Calculated properties

## MgIn$_{2}$B$_{2}$O$_{6}$ (P$\bar{1}$, no. 2)
r²SCAN+SOC results
valence spin splitting: 0.00 meV
valence spin splitting coefficient α: 0.00 eV Å
conduction spin splitting: 0.00 meV
conduction spin splitting coefficient α: 0.00 eV Å